DFT results

| Compound | System | Method | Result |
|---|---|---|---|
| polar orthorhombic (Pca21) HfO2 with Be on 3.12% of the cation sites and compensating vacancies on 1.56% of the O sites | (111) film at 0% biaxial strain, one quasi-random Hf31BeO63 cell | r2SCAN+rVV10 | effective coordination number of beryllium 3.0; mean bond length at Be sites 1.565 angstrom; effective coordination number of hafnium 6.7; mean bond length at Hf sites 2.125 angstrom; effective coordination number of oxygen 3.3; mean bond length at O sites 2.100 angstrom |
| polar orthorhombic (Pca21) Hf0.5Zr0.5O2 with Be on 3.12% of the cation sites and compensating vacancies on 1.56% of the O sites | (111) film at 0% biaxial strain, one quasi-random Zr16Hf15BeO63 cell | r2SCAN+rVV10 | effective coordination number of beryllium 3.0; mean bond length at Be sites 1.565 angstrom; effective coordination number of hafnium 6.7; mean bond length at Hf sites 2.128 angstrom; effective coordination number of zirconium 6.6; mean bond length at Zr sites 2.142 angstrom |